Crystal, Symmetry, System, Functional, Result
CaMgTe2, P3m1, "(11-20) facet, 4.7 Å film", GGA-PBEsol, E_vac − E_CBM 2.98 eV
In3BAs4, Pm, -, GGA-PBE, calculated electronic gap between occupied and empty levels 0.000 eV
Ta2VC3, C2/c, "(010) facet, 13.9 Å film", GGA-PBEsol, calculated band gap E_g 0.00 eV
BiSb3Ta4Se16, -, sheet, GGA-PBEsol, enthalpy of mixing from the two-dimensional end members SbTaSe4 and BiTaSe4 of the same structure type 0.522 meV per atom